{"formula": "Hg2CdBr2F4", "sg": "P-3m1", "xc": "r2SCAN+D4", "net magnetic moment [μB per atom]": 0.0}
{"formula": "LuY2ScCl6 (lutetium yttrium scandium chloride)", "sg": "Cm", "xc": "r2SCAN+rVV10", "net magnetic moment [μB per atom]": 0.0}
{"formula": "Nb3SeBr7", "sg": "P3m1", "xc": "r2SCAN+D4", "net magnetic moment [μB per atom]": 0.0}
{"formula": "NaC3 (sodium carbide)", "sg": "P-3m1", "xc": "r2SCAN", "net magnetic moment [μB per atom]": 0.0}
{"formula": "Ba3ZnS4", "sg": "Cmc21", "xc": "r2SCAN", "net magnetic moment [μB per atom]": 0.0}
{"formula": "intermetallic CsTl4Bi3", "sg": "R-3m", "xc": "r2SCAN", "net magnetic moment [μB per atom]": 0.0}
{"formula": "Li3Sc(BO3)2", "sg": "C2", "xc": "PBEsol", "net magnetic moment [μB per atom]": 0.0}
{"formula": "SrIn2P2 (strontium indium phosphide)", "sg": "R-3m", "xc": "r2SCAN", "net magnetic moment [μB per atom]": 0.0}